DFT results

Na2O8P2U in P-3, #147; r2SCAN+U; m*_DOS (electrons) 14 mₑ; 300 K effective density of conduction-band states N_C 1.3e+21 per cm³; energy of the next same-spin conduction band above the lowest conduction band 0.00 eV; separation between the spin-up and spin-down conduction band minima 0.80 eV; valence band DOS mass 26 mₑ; N_V (300 K) 3.3e+21 per cm³
Na6P4Pb3S16 in R3m, #160; r²SCAN; m*_DOS (electrons) 3.6 mₑ; 300 K effective density of conduction-band states N_C 1.7e+20 per cm³; energy separation to the next conduction band 0.13 eV; hole effective mass 1.7 mₑ; valence band DOS mass 3.4 mₑ; N_V (300 K) 1.6e+20 per cm³
ordered Cd0.75Zn0.25O in P-43m, #215; r²SCAN; m*_DOS (electrons) 0.061 mₑ; 300 K effective density of conduction-band states N_C 3.8e+17 per cm³; hole effective mass 2.0 mₑ; valence band DOS mass 4.6 mₑ; N_V (300 K) 2.5e+20 per cm³; energy separation between the two highest valence bands 0.00 eV
F5NiSr in P21/c, #14; r2SCAN+U; m*_DOS (electrons) 41 mₑ; 300 K effective density of conduction-band states N_C 6.5e+21 per cm³; energy of the next same-spin conduction band above the lowest conduction band 0.00 eV; hole effective mass 2.7 mₑ; valence band DOS mass 10 mₑ; N_V (300 K) 8.5e+20 per cm³
Pb4PoS4Sn in R3m, #160; r2SCAN+rVV10; m*_DOS (electrons) 0.35 mₑ; 300 K effective density of conduction-band states N_C 5.1e+18 per cm³; energy separation to the next conduction band 1.10 eV; hole effective mass 0.15 mₑ; valence band DOS mass 0.34 mₑ; N_V (300 K) 5e+18 per cm³
IrO6Sr3 in P1, #1; r²SCAN; m*_DOS (electrons) 12 mₑ; 300 K effective density of conduction-band states N_C 1.1e+21 per cm³; energy of the next same-spin conduction band above the lowest conduction band 0.00 eV; valence band DOS mass 13 mₑ; N_V (300 K) 1.1e+21 per cm³; separation of the two highest valence bands in the VBM spin channel 0.03 eV
BaSrPdF6 in Aea2; r²SCAN; m*_DOS (electrons) 27 mₑ; 300 K effective density of conduction-band states N_C 3.5e+21 per cm³; energy separation to the next conduction band 0.00 eV; hole effective mass 25 mₑ; valence band DOS mass 27 mₑ; N_V (300 K) 3.6e+21 per cm³
CePS4 in I41/acd; r²SCAN; m*_DOS (electrons) 28 mₑ; 300 K effective density of conduction-band states N_C 3.6e+21 per cm³; energy of the next same-spin conduction band above the lowest conduction band 0.00 eV; valence band DOS mass 23 mₑ; N_V (300 K) 2.7e+21 per cm³; separation of the two highest valence bands in the VBM spin channel 0.00 eV
Cl10RuY6 in P-1, #2; r2SCAN+rVV10; m*_DOS (electrons) 7.0 mₑ; 300 K effective density of conduction-band states N_C 4.7e+20 per cm³; energy of the next same-spin conduction band above the lowest conduction band 0.01 eV; hole effective mass 11 mₑ; valence band DOS mass 6.3 mₑ; N_V (300 K) 4e+20 per cm³
Ba2PuS6Th in P21/c, #14; r2SCAN+rVV10; m*_DOS (electrons) 5.8 mₑ; 300 K effective density of conduction-band states N_C 3.5e+20 per cm³; energy of the next same-spin conduction band above the lowest conduction band 0.00 eV; separation between the spin-up and spin-down conduction band minima 1.12 eV; hole effective mass 3.0 mₑ; valence band DOS mass 1.7 mₑ
C6H5N3O in P21/c; r2SCAN+rVV10; m*_DOS (electrons) 2.8 mₑ; 300 K effective density of conduction-band states N_C 1.2e+20 per cm³; energy separation to the next conduction band 0.00 eV; hole effective mass 2.8 mₑ; valence band DOS mass 3.3 mₑ; N_V (300 K) 1.5e+20 per cm³
ordered Cs0.5Rb0.5SeH in I4/m, #87; r2SCAN+rVV10; m*_DOS (electrons) 0.48 mₑ; 300 K effective density of conduction-band states N_C 8.3e+18 per cm³; energy separation to the next conduction band 0.00 eV; hole effective mass 1.0 mₑ; valence band DOS mass 1.2 mₑ; N_V (300 K) 3.4e+19 per cm³